{"compound": "LuTa3O9", "space_group": "P21/m", "system": "(10-1) surface, ending in 2 O over Lu and O, from the bulk band edges", "method": "r²SCAN", "valence band maximum below the vacuum level [eV]": 6.49}
{"compound": "AgInAl4Te8", "space_group": "C2", "system": "(001) surface, ending in Te over AgAl, from the bulk band edges", "method": "HSE", "valence band maximum below the vacuum level [eV]": 6.20}
{"compound": "FePdTeO6", "space_group": "P42nm", "system": "(110) surface, ending in half a plane of O over 3 O, from the bulk band edges", "method": "r²SCAN", "valence band maximum below the vacuum level [eV]": 7.49}
{"compound": "AgMoF6", "space_group": "P-1", "system": "(010) surface, ending in F over 2 F, from the bulk band edges", "method": "HSE", "valence band maximum below the vacuum level [eV]": 7.43}
{"compound": "tetragonal Ag2BInSe4 (101)", "space_group": "#82", "system": "Ag-terminated, with Se beneath, from the bulk band edges", "method": "r²SCAN", "valence band maximum below the vacuum level [eV]": 5.43}
{"compound": "monoclinic Ag2F8Mg (001)", "space_group": "#14", "system": "terminated by F (out of AgF), with F, Ag (out of AgF), F, F, Mg, F, F, AgF, F, F, AgF and F beneath, from the bulk band edges", "method": "HSE", "valence band maximum below the vacuum level [eV]": 11.17}
{"compound": "orthorhombic barium tetratitanate (011)", "space_group": "#59", "system": "BaO-terminated, with O beneath, from the bulk band edges", "method": "r²SCAN", "valence band maximum below the vacuum level [eV]": 5.89}
{"compound": "Mn2As2O7", "space_group": "C2/m", "system": "(010) surface, ending in Mn over 2 O, from the bulk band edges", "method": "r2SCAN+U", "valence band maximum below the vacuum level [eV]": 6.22}
{"compound": "tetragonal zinc thioaluminate (110)", "space_group": "#82", "system": "terminated by half a plane of AlS2, with ZnAlS2 beneath, from the bulk band edges", "method": "r²SCAN", "valence band maximum below the vacuum level [eV]": 7.53}
{"compound": "tetragonal Ga2GeTe (101)", "space_group": "#122", "system": "terminated by half a plane of Te, with Ga beneath, from the bulk band edges", "method": "r2SCAN+rVV10", "valence band maximum below the vacuum level [eV]": 5.09}
{"compound": "NiPdO3", "space_group": "R-3", "system": "(01-12) surface, ending in 2 O over Ni, from the bulk band edges", "method": "r2SCAN+U", "valence band maximum below the vacuum level [eV]": 6.55}
{"compound": "orthorhombic chromium(II) oxide (221)", "space_group": "#66", "system": "terminated by half a plane of Cr, with O beneath, from the bulk band edges", "method": "HSE", "valence band maximum below the vacuum level [eV]": 5.24}